[a mean-field microkinetic model on r²SCAN+rVV10//rev-vdW-DF2 (worse than guessing on published processes)] PtSi thermal ALD (Pt(CH2CHCH2)2 → SiH3N(CH3)2 pulse sequence) on PtSi(011) (Si-terminated, b < a < c), doses: 10 Pa for 2 s then 100 Pa for 10 s, with 5 s purges (remark: this model missed its lab check; growth from the precursor alone may be false; the model has no sink for the precursor's carbon, so any that stays limits growth; saturation is unsure, as dense layers rebuild the surface; no growth of PtSi, with solid C favoured; that may be false, as this functional puts deposition too far uphill; a gap in growth may be false, as a full layer can jam in the model): net Pt growth per cycle at 200 °C = 0.00 atoms/nm², net Si growth per cycle at 200 °C = 0.00 atoms/nm², net Pt growth per cycle at 300 °C = 0.00 atoms/nm², net Si growth per cycle at 300 °C = 0.00 atoms/nm²